crystal; symmetry; case; functional; calculated band gap [eV]; experiment
Ag2InSe2S; Cc; (010) surface, 18.7 Å film; HSE06 hybrid DFT; 0.0; -
(10-11)-oriented Pd2NiSn4 surface; R-3m; 3.6 Å thick layer; r2SCAN meta-GGA; 0.0; -
Pt2PdSe6; P-31m; two-dimensional structure, 1 monolayer; HSE06+D3(BJ); 1.6; -
(001)-oriented Ti2RhS4 surface; C2/m; 10.4 Å thick layer; r2SCAN meta-GGA; 0.0; -
(100)-oriented TiNb4Ge3 surface; I4/mcm; 10.1 Å thick layer; HSE06 hybrid DFT; 0.0; -
MgPdAuZn; -; (110) film, about 13 Å thick, with Ag for the outermost Au; BEEF-vdW; 0.0; -
Ba2Mg2Au2SiGe3; C2; -; r2SCAN meta-GGA; 0.0; -
Ga3P2As; C2/m; -; HSE06 hybrid DFT; 1.2; -
(100)-oriented In4GaP4Sb surface; Imm2; 8.4 Å thick layer; HSE12s+SOC; 1.2; -
ScTe4; -; (100)-cut slab, t ≈ 13 Å, outermost Te atoms replaced with Se; HSE12s+SOC; 0.0; -
Ba2SrCaSe4; P2/m; -; HSE06 hybrid DFT; 2.8; -
Ti2PS2; R-3m; sheet, 3 layers; rVV10; 0.0; -
(110)-oriented VPdAu surface; I4mm; 13.6 Å thick layer; HSE06 hybrid DFT; 0.0; -
TiSiSb; -; (100)-cut slab, ≈9-Å-thick layer with the outermost Ti substituted by Zr, indices in the ordered crystal's lattice basis; HSE06 hybrid DFT; 0.0; -
WRuO4; Cmmm; (100) surface, 10.2 Å film; DFT (PBEsol); 0.0; -
WMo8; I4/mmm; -; r2SCAN meta-GGA; 0.0; -
Nb3Al2; P4/mbm; (100) surface, 7.0 Å film; AM05; 0.0; -
SrMgPd; -; (100)-cut slab, t ≈ 8 Å, outermost Pd atoms replaced with Au; HISS; 0.0; -
(001)-oriented ScSe2 surface; C2/m; 15.7 Å thick layer; HISS; 1.9; -
Sb2Te3; Fdd2; (100) surface, 9.9 Å film; DFT-LDA; 0.0; Sb2Te3 (phase not stated): band gap = 0.3 eV (approximate value, p-type)
(100)-oriented K2NaCdF6 surface; I4/m; 12.0 Å thick layer; HISS; 0.0; -
YPt2Ge; P63/mmc; -; HSE06 hybrid DFT; 0.0; -
Bi3SbSeTe5; Imm2; -; r2SCAN meta-GGA; 0.0; -
Sr5Mg; -; (10-10)-cut slab, ~12 Å thick ({11-20} of the parent hexagonal lattice), outermost Sr replaced by Cd; r2SCAN meta-GGA; 0.0; -
LiNbO3-type LiUO3; -; -; HSE06 hybrid DFT; 3.4; -
(100)-oriented TaMo3 surface; C2/m; 4.7 Å thick layer; HSE06 hybrid DFT; 0.0; -
(11-20)-oriented V2Fe surface; P-3m1; 8.1 Å thick layer; HISS; 0.0; -
(110)-oriented Ta3Mo2Fe surface; P4/mmm; 4.5 Å thick layer; HSE06 hybrid DFT; 0.0; -
(001)-oriented PtSbAs surface; P213; 6.2 Å thick layer; N12-SX; 0.7; -
Tl3PO4; P63; -; HSE06 hybrid DFT; 3.6; -
HgZnSe2; I-42d; (110) surface, 6.3 Å film; HSE06 hybrid DFT; 2.1; -
(11-20)-oriented Ga3AlP3Sb surface; R3m; 6.0 Å thick layer; sX-LDA; 0.5; -